{"compound": "bond-breaking step NH3* → NH2* + hydrogen adatom on iridium (211) with a preadsorbed CH2CHCH2 density of 1.8 nm⁻²", "system": "surface cell area 1.09 nm²", "method": "rev-vdW-DF2", "remark": "not checked against measurements", "reaction energy at infinite separation of the adsorbed species [eV]": -0.69}
{"compound": "a Si vacancy with added H near the interface of SiO2 on the polar faces of 4H-SiC", "system": "0.7 Å into the 4H-SiC from interface 1, the Si face, (0001), of 4H-SiC against SiO2", "method": "TASK", "remark": "one site in one model; a metastable level in HSE06; includes a wider rearrangement of the stack; a broken-symmetry spin state; the same calculation in HSE06 missed its lab check", "position of the +1/0 charge transition level relative to the valence-band maximum of 4H-SiC [eV]": 0.23}
{"compound": "(101) surface of α-cristobalite SiO2 with 4.9 Q³ silanols/nm²", "system": "band of the bend of OH bonded to Al (mixed with the motion of the slab's own bonds; the lower in wavenumber of 2 such; one mode per cell) at the reacting site before the step Al-O-H* + Hf(NMe2)4 → Al-O-Hf(NMe2)3* + HNMe2 (earlier: AlMe3 monomer binds at O-H and loses Me as CH4, then H2O replaces the grafted group's Me with OH, releasing CH4 (twice)), cell area 1.6 nm²", "method": "rev-vdW-DF2", "remark": "not checked against measurements; less sure, as it couples to atoms that were held", "per-cell infrared absorption intensity for light polarized normal to the surface [km/mol]": 0.7}
{"compound": "surface step SiH3CH3* → CH3* + SiH3* on Si-terminated C54-TiSi2(111) with a preadsorbed CH3CH(CH3)O coverage of 4.4 nm⁻²", "system": "surface cell area 1.36 nm²", "method": "harmonic transition-state theory on rev-vdW-DF2", "remark": "this method missed its lab check on clean surfaces' barriers; the surface itself rearranges; the layer rearranges into a higher form than its reference, and a lower one may exist; an adsorbed state may be short-lived; the layer has a lower arrangement that the search missed; counts from the reactant's rearranged layer; the top may be too high, as its layer is in a higher form than the reactant's; the search may have missed a lower arrangement of the layer", "log10 of the reverse rate coefficient in s⁻¹ per surface site at 300 °C, for unit coverages of the reacting species": 3.4}